Computed values

* SrV$_2$O$_5$ in Pmmn, no. 59, (031) facet: r2SCAN meta-GGA surface energy 0.99 J/m2
* δ′-Ti$_2$N: r2SCAN meta-GGA density 4.83 g/cm³, energy above competing phases 16 meV/atom, cohesive energy 6.16 eV/atom, states at Fermi level 0.41 per eV per atom; vs observed: Ti2N (P42/mnm): density 4.913 g/cm³ (X-ray density)
* CdAs2 in I4122: an optimally tuned hybrid (PBE-based, with a spin-orbit correction) calculated excess of the least direct gap over the band gap, by the optimally tuned hybrid 0.56 eV
* Re2Be in I4/mcm, (332) surface: r2SCAN meta-GGA surface energy 3.74 J/m2
* BaAl$_2$O(BO$_3$)$_2$ in R32, no. 155: AFQMC on cohesion (against r2SCAN) correction by AFQMC to the cohesive energy -0.06 eV per atom
* PrCuGe$_2$ in Cmcm, no. 63: r2SCAN meta-GGA (remark: 4f moments left out) net moment 0.00 μB/atom
* CuC$_6$H$_{10}$O$_4$N$_2$·2H$_2$O in P2$_1$, no. 4: r2SCAN+rVV10 energy of formation -0.58 eV/atom
* Ta$_2$CoB$_2$ in P4/mbm, no. 127, non-spin-polarized: r2SCAN meta-GGA energy of formation -0.63 eV/atom